Formula; Space group; Case; Functional; Result
Br4 Na2 Zn1; No. 62; -; r2SCAN+rVV10; "C44 8.4 GPa; C55 8.5 GPa; C66 6.7 GPa"
Cu1 Ni1 S3 Sb1; No. 19; 121Sb nuclear gamma resonance (NGR) spectrum; r²SCAN; "Sb isomer shift relative to InSb -4.73 mm/s; signed quadrupole coupling constant (QCC) of Sb 9.87 mm/s; principal EFG component Vzz at the Sb site -22.5 ×10²¹ V/m²; (Vxx − Vyy)/Vzz at the Sb site 0.42"
Ca2Cr2O7; C2/m; -; HSE06; computed energy gap 2.12 eV
C16H13BrN2O4S; P-1; -; r2SCAN+rVV10; "N 2p electron count per atom (filled states) 3.4; band center ε_2p − E_VBM of occupied N states -5.38 eV; S 3p electron count per atom (filled states) 3.7; band center ε_3p − E_VBM of occupied S states -4.11 eV; Br 4p electron count per atom (filled states) 5.0; band center ε_4p − E_VBM of occupied Br states -2.71 eV"
Cd2GeI6; R-3m; -; HSE06; computed energy gap 2.67 eV
BaNiPdGa; R3m; -; r²SCAN; "ħω_p (intraband, unscreened) 4.26 eV; minimum unscreened plasma energy over polarizations 1.94 eV; lowest plasmon energy ħω_pl 9.79 eV; plasmonic quality factor −ε1/ε2 at 633 nm 0.34; solar absorptivity of the opaque material 41 %; daylight transmittance of a 10 nm film 38 %"
H1 In1 Se2; No. 7; -; r2SCAN+rVV10; "me* at 15° from the ab-plane normal 0.18 m₀; electron effective mass along the b axis 0.19 m₀; effective mass mn* for electrons 15° away from the a axis 0.21 m₀"
Ba2 Ce1 O6 W1; No. 2; -; r2SCAN+U; E_form -3.08 eV per atom
As1 C1 Fe1 Na2 O7; No. 11; -; HSE06; computed direct band gap 3.56 eV
Al5 Fe1 Ru6; No. 71; -; r²SCAN; "normalized volume derivative of the magnetic moment, (V/M)(dM/dV) 1.02; inverse volume compressibility 224 GPa"
NaCmF4; P3; -; r²SCAN; "occupation number n_6d per Cm atom 0.9; ε_6d − E_VBM (Cm, occupied states) -4.08 eV; occupation number n_5f per Cm atom 7.1; ε_5f − E_VBM (Cm, occupied states) -0.19 eV; F 2p electron count per atom (filled states) 5.6; band center ε_2p − E_VBM of occupied F states -3.25 eV"
Sn3 Ta1 Ti12; No. 47; -; r²SCAN; incompressibility 116 GPa